Simulation summary

We ran r2SCAN on Zn3Hg3SeTe5 (space group P3m1, no. 156) (+0.5% biaxial strain in the (0001) plane) and found that its cell parameter a is 4.442 angstrom, its c lattice constant is 21.89 angstrom, its mass density is 6.724 g/cm^3, its nearest-neighbor distance averaged over all atoms is 2.682 angstrom, its shortest center-to-vertex distance in the Hg coordination polyhedron is 2.668 angstrom and its distance from Hg to its farthest first-shell neighbor is 2.813 angstrom.